Task: estimate the r²SCAN result for Ru5Mn3Ta4Hf4 in P-43m.
Answer: DOS near EF (about ±0.4 eV) 0.330 states/eV per atom and enthalpy of mixing ΔH_mix from the Fm-3m end members HfTaMn2 and HfTaRu2 -60.74 meV/atom